First-principles data

compound; symmetry; case; method; remark; result; measured
trigonal HgPt₂Se₃; P3̄m1, trigonal; -; optB86b-vdW; doubtful: it includes the strain energy of another functional's geometry; formation energy -0.34 eV per atom; -
elpasolite Cl₆Cs₂LaNa; Fm3̄m, cubic; -; LAK; -; volume 32.7 Å³ per atom; -
Mg6SnSb; Amm2; -; PET-OMat-S (machine-learned potential); -; formation energy -0.09 eV per atom; -
rhombohedral AgLiNbO₆Ta; R3, rhombohedral; +2% uniaxial strain along [1-100]; PBEsol; -; volume 11.5 Å³ per atom; -
trigonal GaGe₂SbTe₅; P3m1, trigonal; -1.6% biaxial strain in the (0001) plane; MS2; -; computed band gap 0.00 eV; -
rock salt NZr; -; +1% biaxial strain in the (001) plane; PET-OMAD-S (machine-learned potential); -; lowest optical phonon at the zone centre (negative if imaginary) 470.7 cm⁻¹; -
rhombohedral AsSe₃Tl₃; R3m, rhombohedral; +2% biaxial strain in the (10-10) plane, other dimensions held; PBE; -; "energy relative to the unstrained cell 1.813 meV/atom; mean in-plane stress, positive in tension 0.429 GPa"; -
tetragonal LaMn₂NaO₆; P4/mmm, tetragonal; -; PBEsol; "not the ground state; doubtful"; "density of states within about 0.2 eV of the Fermi level 0.172 states/eV per atom; spin polarisation near the Fermi level 98.53 %"; -
beta-tin Si; I4₁/amd, tetragonal; -; PBE; -; "density of states within about 0.2 eV of the Fermi level 0.366 states/eV per atom; mean Fermi velocity 12.53 10⁵ m/s"; -
orthorhombic AlCuTe₂; Amm2, orthorhombic; -; PBE+D3(BJ); -; "density of states within about 0.2 eV of the Fermi level 0.243 states/eV per atom; mean Fermi velocity 8.676 10⁵ m/s"; -
hexagonal AlB₂; P6/mmm, hexagonal; -3% biaxial strain in the (0001) plane; PBEsol; -; lowest optical phonon at the zone centre (negative if imaginary) 331.3 cm⁻¹; -
SnS2; I-42d; -; LDA; -; static dielectric constant 12.4; SnS2 (P-3m1): static permittivity 6.2 (along c, infrared reflectivity)
Mg3SSeTe; P3m1; +0.5% uniaxial strain along [11-20]; HSE06@PBE; -; computed smallest direct gap 2.153 eV; -
monoclinic CrNaO₂; C2/m, monoclinic; -; r2SCAN; -; largest spin moment on one atom 2.815 μB; -
Ru5Si3; Pbam; -; LDA; -; longest distance from Si to its first shell of neighbours 3.059 Å; -
AuCuSn2; P-3m1; +3% uniaxial strain along [0001]; optB88-vdW; -; "density of states within about 0.2 eV of the Fermi level 0.352 states/eV per atom; mean Fermi velocity 10.88 10⁵ m/s; uniaxial stress, positive in tension 2.609 GPa"; -
cubic Ba₂O₆PbZr; Fm3̄m, cubic; -; HSEsol; -; computed band gap 3.89 eV; -
1T-PdTe₂; -; -2% biaxial strain in the (0001) plane; PBEsol; without LO-TO splitting; highest zone-center phonon 190 cm⁻¹; -
tetragonal Co₂Ga₂Hf; I4/mmm, tetragonal; -1% uniaxial strain along [001]; SevenNet-l3i5 (machine-learned potential); -; "energy relative to the unstrained cell 0.220 meV/atom; uniaxial stress, positive in tension -0.472 GPa"; -
tetragonal AlN₃Sc₂; I4/mmm, tetragonal; -; AM05; doubtful: it includes the strain energy of another functional's geometry; formation energy -1.83 eV per atom; -
Y4Ga3BN8; Pm; -; PET-OMat-S (machine-learned potential); -; volume 14.8 Å³ per atom; -
trigonal Au₄Cu₂Pd₃Sb₃; P3m1, trigonal; -; PBE; -; density of states within about 0.4 eV of the Fermi level 0.488 states/eV per atom; -
WHfS3Se; -; sheet, on the lattice of WMoS3Se; HSE06; doubtful: this k-mesh is coarse for a metal; work function 6.13 eV; -
orthorhombic GeS₈SiSn₂; Pmmm, orthorhombic; -; r2SCAN; -; density of states within about 0.4 eV of the Fermi level 0.100 states/eV per atom; -
Pt3ZnO6; Cmmm; -; r2SCAN; doubtful; hole mass (harmonic mean over directions) 0.832 m_e; -
Li2Ti2CrO7; P21/m; -; PBE+U; -; largest spin moment on one atom 2.050 μB; -
orthorhombic Sb₂Se₃; -; -2.25% biaxial strain in the (100) plane, other dimensions held; rev-vdW-DF2; doubtful; computed band gap 0.54 eV; unstrained Sb2Se3 (orthorhombic, Pnma): band gap 1.2 eV (0 K, approximate)
cubic O₆ReSr₂Zn; Fm3̄m, cubic; -; PBEsol; -; magnetic moment 0.09 μB per atom; -
TaNbC; P3m1; P3m1 order with 17% unlike pairs; PET-OMat-S (machine-learned potential); -; formation energy -0.57 eV per atom; -
Ga2PAs; Ima2; -; rev-vdW-DF2; doubtful: it includes the strain energy of another functional's geometry; energy relative to the P-4m2 order 1.112 meV/atom; -
fluorite-type NiSi₂; -; -; rSCAN; without LO-TO splitting; highest zone-center phonon 330 cm⁻¹; -
MnAs2O4; P42/mbc; -; PBE+U; -; largest spin moment on one atom 4.600 μB; -